formula & symmetry & case & theory & remark & ΔBE(Zr 3d) vs. defect-free bulk [eV] \\
\hline
monoclinic ZrO2 & P21/c & F on O's site next to a vacancy of Zr, charge -3, on the O site with 3 Zr at 2.05 to 2.16 Å, atom: Zr with 6 O at 2.06 to 2.25 Å and 1 F at 2.18 Å, 2.2 Å from the defect & HSE06 ΔSCF on r2SCAN geometries & such values missed their lab check, which had only other elements & -0.33 \\
ordered Hf0.5Zr0.5O2 & Pc & vacancy–H defect pair (v_O–H_i), polar orthorhombic phase, Hf and Zr in alternate (001) planes, charge +1, on the O site with 2 Hf at 2.04 to 2.14 Å and 1 Zr at 2.17 Å, atom: Zr with 6 O at 2.03 to 2.23 Å and 1 H at 2.26 Å, 2.3 Å from the defect & HSE06 ΔSCF on r2SCAN geometries & such values missed their lab check, which had only other elements; the H fills the vacancy & 0.15 \\